HSE06@PBE run on Bi4Sb2Te7S2, atomically thin sheet finished: calculated band gap E_g = 1.09 eV
DFT-r2SCAN run on ferroelectric orthorhombic zirconia, (100) slab, d_slab = 7.9 Å finished: calculated band gap E_g = 4.05 eV; vs observed: bulk ZrO2 (phase not stated): band gap 5.8 eV (indirect)